Computed values

compound & symmetry & system & functional & remark & result & expt. \\
\hline
orthorhombic tridymite (SiO2) & C2221 & - & DFT-PBEsol & - & m_e* 0.55 m_0 & SiO2 (amorphous): electron mass = 0.5 m_e (film, tunnelling effective mass, thermally grown thin oxide, Fowler-Nordheim tunnelling) \\
TaW2Ti4V2 & #12 & - & DFT-PBEsol & - & Debye temperature from elastic constants 329.9 K & - \\
TiVMoGa4 & I-4m2 & - & DFT-PBEsol & - & mean density of states in a window of roughly ±0.2 eV centred on E_F 0.648 states/eV per atom & - \\
Ru2CoNiSi4 & #65 & - & SevenNet-0 (machine-learned potential) & - & shear modulus (VRH average) 30.80 GPa; Young's modulus (Voigt–Reuss–Hill average) 87.40 GPa; Poisson's ratio (Voigt–Reuss–Hill average) 0.419; longitudinal sound speed in the polycrystalline material 5.439 km s⁻¹; polycrystalline transverse sound velocity 2.033 km s⁻¹; Debye temperature from elastic constants 299.7 K & - \\
Mn2Ge & #194 & -3% uniaxial deformation along [0001] & DFT (LDA) & - & magnetization M 0.9 μB per atom & - \\
GaAl3P2As2 & Amm2 & -2.4% biaxial strain in the (010) plane & GFN1-xTB (tight binding) & - & V/N 21 Å3/atom & - \\
HfIrPd & Cmcm & - & SevenNet-0 (machine-learned potential) & doubtful: it relaxed to a cell whose proportions differ from the given one's by over 8% & lowest optical phonon frequency at Γ (imaginary shown as negative) 26.37 1/cm & - \\
CsTlCu2Br4 & I222 & - & hybrid DFT (HSE06) & - & formation energy -1.0 eV/atom & - \\
HfZrSnSe6 & R-3 & R-3 order with 100% unlike pairs & r2SCAN+D3(BJ) & - & formation energy -1.1 eV/atom & - \\
PtNi2Ge4 & R-3m & +2.4% biaxial strain in the (0001) plane & DFT-PBEsol & - & computed electronic band gap 0.0 eV & - \\
LaB6 & #221 & - & DFT-PBEsol & - & formation energy -0.6 eV/atom & formation enthalpy = -400 kJ/mol (cubic hexaboride) \\
Sr2Ca2SbBiSe & #107 & - & PET-MAD-S 1.6 (machine-learned potential) & - & V/N 35 Å3/atom & - \\
NaAu3TiTe4 & #215 & - & DFT (r2SCAN) & - & m_e* 0.36 m_0 & - \\
C11b MoGe2 & - & - & PET-OMAD-S (machine-learned potential) & - & shear modulus (VRH average) 126.2 GPa; Young's modulus (Voigt–Reuss–Hill average) 303.1 GPa; second-order elastic constant C11 305.0 GPa; second-order elastic constant C12 105.8 GPa; second-order elastic constant C13 84.40 GPa; second-order elastic constant C33 365.0 GPa & - \\
Ba3Cu6SiGe2 & C2/m & +0.75% biaxial strain in the (001) plane & DFT (r2SCAN) & - & maximum first-shell Ba–neighbour separation r_max 3.738 Å; out-of-plane strain normal to (001) -0.261 % & - \\
tetradymite-type Sb2SeTe2 & #166 & -3% isotropic strain within the (11-20) plane & rev-vdW-DF2 & - & total energy per atom referenced to zero strain 14.17 meV per atom; average in-plane normal stress (+ tensile, − compressive) -2.631 GPa & - \\
PbZnTe2 & #156 & - & PBEsol+D3 & - & directionally averaged hole effective mass (harmonic mean) 0.462 m_0 & - \\
HfSnPtSe6 & #146 & pressurized to 1 GPa & r2SCAN+rVV10 & - & computed electronic band gap 0.8 eV & - \\
AlB2-type TiB2 & - & - & RPA@r2SCAN & - & formation energy -1.1 eV/atom & formation enthalpy = -323.8 kJ/mol (298 K) \\
Nb4ZnC2As & #187 & +0.75% isotropic strain within the (0001) plane & DFT-PBEsol & - & mean density of states in a window of roughly ±0.2 eV centred on E_F 0.349 states/eV per atom; total energy per atom referenced to zero strain 1.260 meV per atom; average in-plane normal stress (+ tensile, − compressive) 2.343 GPa & - \\
Sr2RhCdN & #123 & +1% uniaxial deformation along [001] & DFT (r2SCAN) & - & average transverse strain -0.308 % & - \\
RbZn4P3 & #166 & - & MACE-MPA-0 (machine-learned potential) & - & lowest optical phonon frequency at Γ (imaginary shown as negative) 44.35 1/cm & - \\
TaNb6Co6 & #166 & +1.5% biaxial strain parallel to (10-10), zero out-of-plane strain & DFT (r2SCAN) & - & mean density of states in a window of roughly ±0.4 eV centred on E_F 1.052 states/eV per atom; total energy per atom referenced to zero strain 9.728 meV per atom; average in-plane normal stress (+ tensile, − compressive) 7.490 GPa & - \\
Mg4Pd3Zn & #166 & - & DFT (r2SCAN) & - & lattice parameter a 4.486 Å; c-axis length 22.11 Å; crystallographic density D_x 6.231 g cm⁻³; nearest-neighbor distance averaged over all atoms 2.728 Å & - \\
Pd7Pb & #225 & - & PET-OMat-S (machine-learned potential) & without LO-TO splitting & top zone-centre optical mode 193 1/cm & - \\
RhC6N6H3 & P-31m & +2.4% biaxial strain in the (0001) plane & DFT (r2SCAN) & doubtful: the result may have an error that comes from the set-up or the analysis & m_e* 2.14 m_0 & - \\
TlRhS2 & R3m & - & PET-OMAD-S (machine-learned potential) & - & V/N 20 Å3/atom & - \\
C12H10P2Te2 & #1 & pressurized to 6 GPa & rVV10 & - & V/N 10 Å3/atom & - \\
SrCoNi3O8 & #166 & - & hybrid DFT (HSE06) & - & V/N 12 Å3/atom & - \\
C26H8I2F14N2O4 & #2 & - & HSE06+D3(BJ) & - & V/N 12 Å3/atom & - \\
ScNi2InN & #123 & - & DFT-PBEsol & - & incompressibility 152 GPa & - \\
In7Te & #225 & - & hybrid DFT (HSE06) & doubtful: the k-mesh, or the interpolation on it, may be too coarse & mean density of states in a window of roughly ±0.2 eV centred on E_F 0.392 states/eV per atom & - \\